Computed values

At the DFT (r2SCAN) level, a Ga atom (bonded to 4 O; 3.89 Å from the defect) at an O vacancy holding two H (charge +2; as one H on metal and a hydroxyl; the missing O was bonded to 2 In and 1 Ga; nearest metals Ga at 1.7 Å, In at 2.0 Å, In at 2.4 Å, Ga at 3.3 Å and Zn at 3.8 Å) in low-density amorphous structure of InGaZnO4 at 4.75 grams per cubic centimetre (remark: such values missed their lab check; a learned potential made the glass) shows a quadrupole coupling C_Q of ⁷¹Ga of 24.6 MHz and a field-gradient asymmetry η of 0.68.

According to DFT (r2SCAN), a Ga atom (bonded to 4 O at 1.80 to 1.93 Å) in amorphous Ga2O3 (defect-free, quenched sample 2) (remark: such values missed their lab check; a learned potential made the glass) has a quadrupole coupling C_Q of ⁷¹Ga of 19.6 MHz and a field-gradient asymmetry η of 0.86.

At the HSE06 on r²SCAN geometries level, a Ga atom (bonded to 4 O at 1.81 to 1.86 Å) (the lower in coupling of 2 such) in amorphous In-Ga-O with In:Ga = 1:1 (defect-free quenched configuration #2) (remark: such values missed their lab check; a learned potential made the glass) shows a quadrupole coupling C_Q of ⁷¹Ga of -13.8 MHz.